Crystal	Space group	System	Functional	Remark	Result
Ga$_3$Zr	I4/mmm, no. 139	-	DFT (r2SCAN)	-	stiffness matrix element C13 49.95 GPa; stiffness matrix element C33 202.6 GPa; stiffness matrix element C44 83.33 GPa; ν$_H$ 0.200; longitudinal sound speed in the polycrystalline material 5.500 km s⁻¹; S-wave velocity of the polycrystalline material 3.369 km s⁻¹
CGe$_2$Sn$_3$	P$\bar{4}$m2, no. 115	+1.5% [001] uniaxial strain, lateral dimensions fixed	hybrid DFT (HSE06)	-	calculated band-gap energy 0.0 eV
Hf$_3$Ir$_2$Nb$_3$	Pmm2, no. 25	-	HISS	-	calculated band-gap energy 0.0 eV
C$_3$La$_2$W$_2$	C2/m, no. 12	-	DFT (LDA)	doubtful: it includes the strain energy of another functional's geometry	formation energy per atom -0.1 eV per atom
C$_2$GaW$_3$	P6$_3$/mmc, no. 194	-	hybrid DFT (HSE06)	-	DOS within ~0.4 eV of E$_F$ 0.470 states/eV per atom
AsCoZr	P4/nmm, no. 129	-	DFT (PBEsol)	-	volume 17 A^3/atom
Au$_2$Co$_2$In$_3$Sb$_3$	P3m1, no. 156	-	hybrid DFT (HSE06)	-	volume 21 A^3/atom
Mg2Pb3S3Se2	Imm2	+1% biaxial strain in the (001) plane	DFT (r2SCAN)	-	average electron effective mass 0.29 mₑ
PbZrO3	Pbam	+2% biaxial strain in the (001) plane	DFT (PBEsol)	-	calculated lowest direct bandgap 2.610 eV
Al$_2$CdMn	I4/mmm, no. 139	at the lattice parameters of MnGaAl$_2$	HSE12s	-	DOS within ~0.2 eV of E$_F$ 0.393 states/eV per atom; spin polarization ratio near the Fermi energy -24.12 %; largest single-site spin moment (m$_{max}$) 4.365 μB
CoCuSrZn	R3m, no. 160	at the lattice parameters of SrPdCuZn	DFT (PBEsol)	-	DOS within ~0.2 eV of E$_F$ 0.868 states/eV per atom; Fermi-surface average of v$_F$ 2.748 10⁵ m/s; spin polarization ratio near the Fermi energy -36.02 %; shear modulus (VRH average) 24.38 GPa; Hill-averaged Young's modulus 61.38 GPa; stiffness matrix element C11 109.8 GPa
Ag$_2$GeMgSe$_3$Te	Cm, no. 8	-	SG4	-	volume 27 A^3/atom
Al4BPAs4	Imm2	-	PET-MAD-S 1.6 (machine-learned potential)	-	bulk modulus 78 GPa
GeP$_4$PbZn$_2$	I$\bar{4}$, no. 82	-	DFT (r2SCAN)	-	a-axis lattice constant 5.585 Å; lattice parameter c 11.18 Å; crystallographic density D$_x$ 5.089 g/cm^3; average nearest-neighbor distance 2.385 Å
ZnCl2	-	sheet	PBEsol+U	-	ionization potential 7.8 eV
NaLiZnTe2	P3m1	+3% biaxial strain in the (0001) plane	DFT (r2SCAN)	-	average electron effective mass 0.14 mₑ
Ag$_3$H$_7$Hf	Fmm2, no. 42	-	SevenNet-l3i5 (machine-learned potential)	doubtful: it relaxed to a cell whose proportions differ from the given one's by over 8%	minimum optical phonon frequency ω$_{min}$ at the Γ point (imaginary modes negative) -442.9 1/cm
RbCrSe2	C2/c	-	DFT (PBEsol)	-	formation energy per atom -0.7 eV per atom
Pt3Te2	R32	+1.5% biaxial strain in the (11-20) plane, other dimensions held	DFT (PBEsol)	-	DOS within ~0.2 eV of E$_F$ 0.324 states/eV per atom; E$_{strain}$ 7.404 meV atom⁻¹; ⟨σ$_∥$⟩ (tension positive) 3.667 GPa
Au$_2$CaGeS$_2$Se$_2$	C2, no. 5	+1.2% (100) biaxial strain	MACE-MPA-0+D3(BJ) (machine-learned potential)	-	volume 25 A^3/atom
KAsN2	Fd-3m	-	DFT (r2SCAN)	-	volume 16 A^3/atom
CaO$_6$Pb$_2$Ti	P4mm, no. 99	+1.5% (001) biaxial strain	GLLB-SC	-	orientationally averaged effective hole mass (harmonic average) 0.950 mₑ
Ag$_5$AlPd$_3$	Imm2, no. 44	+1.2% (010) biaxial strain	DFT (r2SCAN)	-	volume 16 A^3/atom
Ag$_4$InPt	P$\bar{6}$m2, no. 187	-	DFT (r2SCAN)	-	calculated band-gap energy 0.0 eV